We ran r2SCAN, from the Fermi surface on Ti₃B₄ in Immm, No. 71 and found that its average plasma frequency is 4.04 eV. We ran r2SCAN, from the Fermi surface on LiSb₄Te₇ in P3̄m1, No. 164 and found that its average plasma frequency is 1.83 eV.